Calculated properties

Calculations on LiTh2Co3 in P6_3/mmc with r2SCAN yield a net magnetic moment μ of 0.00 Bohr magnetons per atom.